At the r2SCAN with HSE06 band edges level, a Co interstitial in rhombohedral perovskite LaAlO3 (remark: a lower state may be missing; such peaks were too low in GaN) shows a peak photon energy emitted if electron capture by the +2 charge state is radiative of 2.29 eV.
According to r2SCAN+rVV10 with HSE06 band edges, a Cu interstitial in stibnite (Sb2S3) (remark: a lower state may be missing; such peaks were too low in GaN) has an emission peak energy for radiative hole capture in charge state -1 of 0.72 eV.
According to r2SCAN with HSE06 band edges, vanadium (V, which isn't a vacancy) on In's site in InAl3P4 (P-43m) (an ordered alloy) (remark: such peaks were too low in GaN; this method missed its lab check on levels) has an emission peak energy for radiative hole capture in charge state -1 of 1.89 eV.
According to r2SCAN with HSE06 band edges, a Pd interstitial in zircon (ZrSiO4) (remark: a lower state may be missing; such peaks were too low in GaN) has an emission peak energy for radiative hole capture in charge state 0 of 2.29 eV.